compound & symmetry & method & μ_Cr [μ_B] \\
\hline
rhombohedral CrO₂₄P₆V₃ & R3 & r²SCAN+U & 2.39 \\